First-principles data

Calculations on the reaction CoCp(CO)2* → CoCp(CO)* + CO* on Si-terminated CoSi2(111) precovered with 2.7 N(CH3)2 per nm² (1.49 nm² cell) with r2SCAN+rVV10//rev-vdW-DF2 (remark: the same calculation in rev-vdW-DF2 missed its lab check on clean surfaces' barriers) yield an intrinsic activation energy of the surface step, from the adsorbed reactant of 0.33 eV, a TS energy vs. gas-phase reactant of -1.13 eV and a change in transition-state energy from the clean surface, with both energies relative to the gas of -0.47 eV.
Calculations on the Va_Al–S_N pair in wurtzite aluminium nitride in P63mc (net spin 2 μB at charge 0 and 1 μB at charge -1, in a metastable form at charge -1) with HISS yield a ΔQ in the one-dimensional configuration coordinate diagram (0/-1) of 1.23 amu^½ Å and a maximum ionic displacement between the 0 and -1 charge states of 0.12 angstrom.
With HSE06-D3(BJ)//r2SCAN+rVV10, we obtain for the reaction SiH2CH3* + H* → SiH2* + CH4(g) (elimination from an adsorbed fragment; the group's CH3 leaves with the other site's H) at neighbouring atoms of two dimers in one row (Ge-SiH2CH3 and Ge-H) on otherwise hydrogen-covered germanium (001)-(2×1) surface (2.56 nm² cell) (remark: not checked against measurements; a state with two lone dangling bonds may have a lower, spin-polarized form; its electronic state is in doubt; other bonds change too; the path's product lies well above the lowest) a net reaction energy to the desorbed, separated products of 1.47 eV and an energy of desorption of the gaseous product of 0.14 eV.
Calculations on W segregated at the Σ7 (321)[-111] symmetric tilt grain boundary in fcc Rh (one solute atom per 0.81 nm²) with r²SCAN (remark: only its sign was checked against measurements; the host has moments that may be an artifact) yield a Rice-Wang change in cleavage work per impurity atom (negative when embrittling), impurity at its minimum-energy site on either cleaved surface of -0.27 eV and a work of separation with solute minus that without, per area (solute at the most stable site of either fracture surface) of -0.05 J/m².
With r²SCAN, we obtain for an O atom (bonded to 1 Ga and 3 Zn; 2.96 Å from the defect) at an O vacancy with one H 3.6 Å away (charge -1; as H on metal; the missing O was bonded to 4 Zn; the metals nearest to the vacant site are Zn at 1.6 Å, In at 1.6 Å, Zn at 1.9 Å, Zn at 3.3 Å and Zn at 3.5 Å) in amorphous In-Ga-Zn oxide (In:Ga:Zn = 1:3:6) (remark: not checked against measurements; a learned potential made the glass; metals trap two of the electrons, and in HSE06 such forms are almost never as stable as charge +1; without the cell's charged background, about 0.2 eV higher per unit of positive charge; with the core hole its sign may differ) an initial-state O 1s binding energy relative to the average for oxygen in the defect-free film of 0.42 eV and an initial-state O 1s core-level binding energy shift relative to the same atom in the defect-free structure of 0.05 eV.
With r2SCAN+rVV10, we obtain for one H atom on free-standing monolayer h-BN with a four-atom hole (one N and its three neighbours) whose 6 rim atoms each carry one H (at the transition state for passing through) (remark: changing places with one of the sheet's atoms may be far easier) a net spin magnetisation of 1 μ_B.
With HSE06-D3(BJ)//r2SCAN+rVV10 with a CCSD(T) cluster correction, we obtain for the reaction O-H* + AlMe3 → O-AlMe2* + CH4 (first ligand exchange) on α-cristobalite SiO2(101) with 2.4 OSiMe3 and 2.4 OH per nm² (1.63 nm² cell) (remark: r2SCAN+rVV10 missed its lab check on barriers) an energy barrier relative to the adsorbed reactants of 0.67 eV, an ETS relative to the separated reactants of -0.32 eV and a reverse activation barrier Ea,r with respect to the adsorbed products of 1.72 eV.
Calculations on the reaction Si-Si + NH3 → Si-NH2 + H-Si of one molecule with one Si-Si bond in silicon-rich hydrogenated amorphous silicon nitride (SiN:H) with 13% H (modelled as Si52N56H16) (at one 2.37 Å bond picked as typical, with the attacked Si bonded to 2 N and 2 Si, and the leaving Si to 1 H, 2 N and 1 Si at angles of 100°, 114° and 119° to the bond) with r2SCAN+rVV10 (remark: this method missed its lab check on reaction energies; the glass is a bond-switching model; other bonds change too) yield a reaction free energy ΔG (T = 25 °C, p = 1 bar for each gas) of 1.23 eV, a reaction free energy ΔG (T = 400 °C, p = 1 bar for each gas) of 1.92 eV and a reaction free energy ΔG (T = 900 °C, p = 1 bar for each gas) of 2.82 eV.
Calculations on the reaction Ti(N(CH3)2)2Cl2* → Ti(CH3NCH2)(N(CH3)2)Cl2* + H* on Si-terminated C54-TiSi2(111) precovered with 5.1 I per nm² (1.36 nm² cell) with RPBE//rev-vdW-DF2 (remark: the reactant is unbound in this method, so this means little) yield an intrinsic activation energy of the surface step, from the adsorbed reactant of 1.17 eV.
Calculations on Mo(NH2)(PF3)4_ads → Mo(NH2)(PF3)3_ads + PF3_ads on Mo2N(001) (β phase, Mo/N surface termination) with harmonic transition-state theory on r2SCAN+rVV10//rev-vdW-DF2 (remark: the same calculation in rev-vdW-DF2 missed its lab check on barriers; only an estimate, as no saddle converged) yield a lg(k_fwd/s⁻¹) at 200 °C of 11.2, a lg(k_fwd/s⁻¹) at 300 °C of 11.5, a lg(k_fwd/s⁻¹) at 400 °C of 11.7 and a log10 of the reverse rate coefficient in s⁻¹ per surface site at 300 °C, for unit coverages of the reacting species of 3.9.
With ωB97M-V//r2SCAN+rVV10, we obtain for the reaction Ga(C2H5)* + 2 F* → Ga vacancy + GaF2(C2H5)(g) at a top Ga atom (originally bonded to 5 F) on amorphous GaF3 (1.39 nm² cell) (remark: not checked against measurements; one site of one small amorphous model) an energy required for desorption of the etch product of 3.24 eV.
With HSE06 ΔSCF on r2SCAN+rVV10 geometries, we obtain for a C atom (in C12H33HfN4; bonded to 3 H and N; C-N 1.45 Å; one of 3 alike) of reacted Hf(NEtMe)4 (turned into C12H33HfN4 (with H from the slab, on O)) on Si3N4(0001) (β phase, OH: 6.0 nm⁻², NH: 6.0 nm⁻²) (coverage 0.67 per nm²) (remark: not checked against measurements; the surface is metastable, as it has a lower form; other products may be lower) a core-level C 1s binding-energy shift relative to C bonded to 3 H and N in gaseous Hf(NEtMe)4, a mean over 4 such atoms of 0.11 eV.
Calculations on Al on C's site next to a vacancy of C in C in Fd-3m (charge -2, spin 1/2, about C2h symmetry, nucleus: Al with 6 C at 2.00 to 2.02 Å, part of the defect, 2.02 Å from the atom with the most spin) with PBEsol on HSE06 geometries (remark: not a gapped ground state in this method) yield a ²⁷Al quadrupolar coupling constant of -2.80 MHz and a site spin magnetisation (Voronoi-cell integration) of 0.037 electrons.
Calculations on the reaction HCO* → CH* + O* on Al-terminated NiAl(100) with harmonic transition-state theory on r2SCAN+rVV10//rev-vdW-DF2 (remark: the same calculation in rev-vdW-DF2 missed its lab check on barriers) yield a lg(k_fwd/s⁻¹) at 200 °C of 8.7, a lg(k_fwd/s⁻¹) at 300 °C of 9.5, a lg(k_fwd/s⁻¹) at 400 °C of 10.1 and a log10 of the reverse rate coefficient in s⁻¹ per surface site at 300 °C, for unit coverages of the reacting species of -0.6.
With HSE06 ΔSCF on r2SCAN+rVV10 geometries, we obtain for an O atom (bonded to 2 Si of the surface; O-surface Si 1.62 to 1.63 Å) of reacted O3 (split into 2 × O (on Si) and O (on Ge and Si)) on Si0.5Ge0.5(100)(2×1) surface with one chlorine atom bonded to each end of every dimer (coverage 0.82 per nm²) (remark: not checked against measurements; one random arrangement of the alloy; other products may be lower) a chemical shift ΔEb of the oxygen 1s binding energy relative to oxygen bonded to oxygen in O3 vapour of -4.68 eV.
With optB88-vdW on rev-vdW-DF2 geometries, we obtain for an ordered monolayer of the carboxylic acid C7H5F9O2 (R-COOH → RCOO* + ½ H2, R = 1H,1H,2H,2H-perfluorohexyl) on bare Mo(110) substrate (2.86 molecules per nm², 1 per cell) (remark: not checked against measurements; a carboxylate has bent over, and binds through its carbon too) a ΔE_rxn per molecule (vs uncoated surface + gas, negative if favourable) of -2.97 eV.